{"formula": "HfTa2C3", "sg": "I4/mmm", "case": "(110) surface, 6.7 Å film", "xc": "GGA-PBE", "remark": "doubtful: it includes the strain energy of another functional's geometry", "E_surf [J m⁻²]": 1.54}
{"formula": "tetragonal HfO4V(100)", "sg": "P-421m, #113", "case": "9.3 Å thick film", "xc": "MACE-MPA-0 (machine-learned potential)", "E_surf [J m⁻²]": 0.74}
{"formula": "TiSi", "sg": "Cmmm", "case": "(100) surface, 7.2 Å film", "xc": "rVV10", "remark": "doubtful: it includes the strain energy of another functional's geometry", "E_surf [J m⁻²]": 1.66}
{"formula": "monoclinic C4HfNb2Ti(010)", "sg": "C2/m, #12", "case": "4.7 Å thick film", "xc": "GGA-PBEsol", "E_surf [J m⁻²]": 3.75}
{"formula": "monoclinic IrPtSi2(010)", "sg": "P21/m, #11", "case": "8.9 Å thick film", "xc": "GGA-PBE", "E_surf [J m⁻²]": 1.88}
{"formula": "monoclinic HfO4W(001)", "sg": "P21/c, #14", "case": "7.7 Å thick film", "xc": "PET-OMat-S (machine-learned potential)", "E_surf [J m⁻²]": 1.48}
{"formula": "tetragonal CrVO4 (chromium orthovanadate)", "sg": "I41md, #109", "case": "(110) facet, 9.1 Å thick film", "xc": "SevenNet-0 (machine-learned potential)", "E_surf [J m⁻²]": 0.59}
{"formula": "tetragonal IrRu(110)", "sg": "P4/mmm, #123", "case": "7.6 Å thick film", "xc": "GGA-PBEsol", "E_surf [J m⁻²]": 3.48}
{"formula": "monoclinic ScAlO3 (scandium aluminate)", "sg": "C2/m, #12", "case": "(001) facet, 6.4 Å thick film", "xc": "GGA-PBE", "E_surf [J m⁻²]": 0.86}
{"formula": "trigonal PtSeTe(11-20)", "sg": "P3m1, #156", "case": "3.9 Å thick film", "xc": "GGA-PBEsol", "E_surf [J m⁻²]": 0.72}
{"formula": "C54 titanium disilicide(100)", "case": "5.9 Å thick film", "xc": "PET-MAD-S 1.6 (machine-learned potential)", "E_surf [J m⁻²]": 2.16}
{"formula": "cubic Nb3Sn (triniobium tin)", "sg": "Pm-3m, #221", "case": "(111) facet, 4.8 Å thick film", "xc": "PET-OMat-S (machine-learned potential)", "E_surf [J m⁻²]": 1.51}
{"formula": "orthorhombic CdMgO3Zn(100)", "sg": "Imm2, #44", "case": "8.3 Å thick film", "xc": "GGA-PBEsol", "E_surf [J m⁻²]": 1.07}
{"formula": "orthorhombic AlIn2P2Sb(010)", "sg": "Imm2, #44", "case": "8.6 Å thick film", "xc": "r²SCAN", "E_surf [J m⁻²]": 0.67}
{"formula": "fluorite-type titanium dihydride(110)", "case": "4.6 Å thick film", "xc": "r²SCAN", "E_surf [J m⁻²]": 1.67}
{"formula": "rhombohedral NiPt(11-20)", "sg": "R-3m, #166", "case": "9.4 Å thick film", "xc": "MEAM (force field)", "E_surf [J m⁻²]": 2.10}
{"formula": "PdAs2", "sg": "Pa-3", "case": "(001) surface, 6.1 Å film", "xc": "PET-MAD-S 1.6 (machine-learned potential)", "E_surf [J m⁻²]": 0.82}
{"formula": "trigonal MgMnMo2N4(11-20)", "sg": "P-3m1, #164", "case": "7.1 Å thick film", "xc": "SevenNet-l3i5 (machine-learned potential)", "E_surf [J m⁻²]": 1.96}
{"formula": "GaSb (gallium antimonide)", "case": "(110) facet, 6.6 Å thick film", "xc": "PET-OMat-S+D3(BJ) (machine-learned potential)", "E_surf [J m⁻²]": 0.68}
{"formula": "monoclinic Ba2O3Zn(001)", "sg": "C2/c, #15", "case": "12.4 Å thick film", "xc": "MACE-MPA-0 (machine-learned potential)", "E_surf [J m⁻²]": 0.71}
{"formula": "Ti3Nb", "sg": "I4/mmm", "case": "(100) surface, 5.9 Å film", "xc": "PET-OMAD-S (machine-learned potential)", "E_surf [J m⁻²]": 1.77}
{"formula": "D019 Co3W(0001)", "sg": "P63/mmc, #194", "case": "4.1 Å thick film", "xc": "AM05", "remark": "doubtful: it includes the strain energy of another functional's geometry", "E_surf [J m⁻²]": 3.28}
{"formula": "rhombohedral AlAsGaSb(11-20)", "sg": "R3m, #160", "case": "8.4 Å thick film", "xc": "PBEsol+D3(BJ)", "remark": "doubtful: it includes the strain energy of another functional's geometry", "E_surf [J m⁻²]": 0.83}
{"formula": "orthorhombic tungsten diphosphide(010)", "case": "22.2 Å thick film", "xc": "GGA-PBE", "remark": "doubtful: it includes the strain energy of another functional's geometry", "E_surf [J m⁻²]": 1.39}
{"formula": "TiSiO4", "sg": "Pmn21", "case": "(010) surface, 9.0 Å film", "xc": "optB86b-vdW", "remark": "doubtful: it includes the strain energy of another functional's geometry", "E_surf [J m⁻²]": 0.99}
{"formula": "AlN (aluminum nitride)", "case": "(10-10) facet, 13.6 Å thick film", "xc": "GGA-PBEsol", "remark": "doubtful: it includes the strain energy of another functional's geometry", "E_surf [J m⁻²]": 2.28}
{"formula": "Zn4SSe3", "sg": "R3m", "case": "(11-20) surface, 3.9 Å film", "xc": "GGA-PBEsol", "E_surf [J m⁻²]": 0.35}
{"formula": "tetragonal LaC2", "sg": "I4/mmm", "case": "(001) surface, 16.3 Å film", "xc": "DFT-LDA", "remark": "doubtful: it includes the strain energy of another functional's geometry", "E_surf [J m⁻²]": 1.09}
{"formula": "monoclinic Co2FePt3(010)", "sg": "C2/m, #12", "case": "5.7 Å thick film", "xc": "EAM (force field)", "E_surf [J m⁻²]": 2.59}
{"formula": "GaP (gallium(III) phosphide)", "case": "(110) facet, 3.9 Å thick film", "xc": "GGA-PBEsol", "E_surf [J m⁻²]": 0.70, "observed": "surface energy = 1.5 J/m² (single crystal, (110) face, indentation bend fracture)"}
{"formula": "MgZnO2", "sg": "P3m1", "case": "(11-20) surface, 4.9 Å film", "xc": "DFT-LDA", "remark": "doubtful: it includes the strain energy of another functional's geometry", "E_surf [J m⁻²]": 1.53}
{"formula": "trigonal Al2Ni(10-10)", "sg": "P-3m1, #164", "case": "12.0 Å thick film", "xc": "GGA-PBEsol", "E_surf [J m⁻²]": 1.26}